DFT (r2SCAN) run on NdTb2O5 in No. 166 finished: density = 7.87 g/cm³, energy relative to competing phases = 161 meV/atom, total density of states (TDOS) at EF = 0.44 per eV per atom
r2SCAN+rVV10 run on ScMg3TiSb4 in No. 5 finished: density = 4.56 g/cm³, energy relative to competing phases = 56 meV/atom, cohesive energy per atom = 3.46 eV per atom, total density of states (TDOS) at EF = 0.15 per eV per atom